Calculated properties

HSE06 predicts that orthorhombic Sr₂MgAu₃Al₄ (C222) has a density of states within about 0.4 eV of the Fermi level of 0.418 states/eV per atom. LDA gives tetragonal Hf₄Mn (I4/m) a density of states within about 0.4 eV of the Fermi level of 1.070 states/eV per atom.